Calculated properties

harmonic transition-state theory on RPBE//rev-vdW-DF2 predicts that the reaction Rh(C2H4)2(Cp)* → Rh(C2H4)(Cp)* + C2H4* on Rh(111) precovered with 7.6 CO per nm² (periodic surface cell of 1.57 square nanometres) (remark: may be too fast, as any rise to the separated fragments isn't counted; the reactant is unbound in this method, so this means little) has a log₁₀ of the forward rate constant k_f (s⁻¹) at 200 °C of -15.8, a log₁₀ of the forward rate constant k_f (s⁻¹) at 300 °C of -10.8 and a log₁₀ of the forward rate constant k_f (s⁻¹) at 400 °C of -7.2.